Within scalar-relativistic r2SCAN, the Be–Ne pair (neutral atoms, isolated) (lowest electronic state found, the interaction energy over the bare nuclei's repulsion) (remark: not checked against measurements) is found to have a screening function at an interatomic distance of 1.2 Å of 0.00786, a screening function at an interatomic distance of 1.3 Å of 0.00599, a screening function at an interatomic distance of 1.4 Å of 0.00484, a screening function at an interatomic distance of 1.5 Å of 0.00409, a screening function at an interatomic distance of 1.6 Å of 0.00356 and a screening function at an interatomic distance of 1.8 Å of 0.00276.